Simulation summary

Within r2SCAN, La6CoRhIr2 (space group R3) is found to have a shear modulus G of 17.6 GPa, a Young modulus of 47.4 GPa, a Poisson ratio of 0.35, a ρ_calc of 7.89 g/cc, a hydrostatic bulk modulus of 52.9 GPa and an AU of 0.08.
rhombohedral YMg2Pd4Al intermetallic (space group No. 166) was studied in r2SCAN, where its shear modulus G equals 32.1 GPa, its Young modulus equals 87.3 GPa, its Poisson ratio equals 0.36, its ρ_calc equals 7.24 g/cc, its hydrostatic bulk modulus equals 103 GPa and its AU equals 0.80.
MgTe (space group R3m) was studied in r²SCAN+rVV10, where its shear modulus G equals 12.8 GPa, its Young modulus equals 34.6 GPa, its Poisson ratio equals 0.35, its ρ_calc equals 3.78 g/cc, its hydrostatic bulk modulus equals 38.5 GPa and its AU equals 0.26. In experiments on MgTe (wurtzite, P63mc), the density is 3.85 g/cm³.
tetragonal Pd5AgSe (palladium silver selenide) (space group No. 123) was studied in r2SCAN, where its shear modulus G equals 42.4 GPa, its Young modulus equals 116 GPa, its Poisson ratio equals 0.37, its ρ_calc equals 10.5 g/cc, its hydrostatic bulk modulus equals 147 GPa and its AU equals 0.47.
orthorhombic HoPt intermetallic (space group No. 62) was studied in r2SCAN, where its shear modulus G equals 36.8 GPa, its Young modulus equals 99.8 GPa, its Poisson ratio equals 0.36, its ρ_calc equals 13.9 g/cc, its hydrostatic bulk modulus equals 114 GPa and its AU equals 0.54.
Within r2SCAN, orthorhombic Sc2SiP (space group No. 63) is found to have a shear modulus G of 67.6 GPa, a Young modulus of 166 GPa, a Poisson ratio of 0.22, a ρ_calc of 3.33 g/cc, a hydrostatic bulk modulus of 100 GPa and an AU of 0.46.
Within r2SCAN, orthorhombic Li8La7Ge10 (lithium lanthanum germanide) (space group No. 65) is found to have a shear modulus G of 44.4 GPa, a Young modulus of 107 GPa, a Poisson ratio of 0.20, a ρ_calc of 5.38 g/cc, a hydrostatic bulk modulus of 59.4 GPa and an AU of 0.33.
hexagonal Ga5O7(OH) (space group No. 186) was studied in r2SCAN, where its shear modulus G equals 81.8 GPa, its Young modulus equals 215 GPa, its Poisson ratio equals 0.32, its ρ_calc equals 5.96 g/cc, its hydrostatic bulk modulus equals 193 GPa and its AU equals 0.57.